crystal & symmetry & case & functional & remark & electron affinity χ [eV] \\
\hline
CsIBr$_2$ (cesium dibromoiodide) & R-3m, No. 166 & (11-20) slab, 9.6 Å film & HSE06 hybrid DFT & - & 3.73 \\
Mo$_2$S$_2$SeTe & - & Br substituting for Se in a sheet, 1 in 6 & r2SCAN meta-GGA & doubtful & 3.90 \\